Simulation summary

DFT-HSE06 predicts that KHfO₃ (No. 12) has a B0 of 112 GPa.
HSE12 predicts that the (11-20) surface of Mg2PtAl (P63/mmc) (10.9 Å film) has a WF of 4.32 eV.
DFT-HSE06 gives a neutral vacancy on the Ag sublattice (site 1 of 2) in Ag₃GaAl₂ (No. 59) (24-atom simulation cell) (remark: doubtful) a density of electronic states g(E) within roughly 0.4 eV on either side of the Fermi level of 0.214 states/eV per atom.
r2SCAN+D3(BJ) gives Ba₆PN₂(010) surface (No. 12) (8.2 Å thick film) (remark: doubtful: it includes the strain energy of another functional's geometry) a surface energy γ of 0.33 J/m².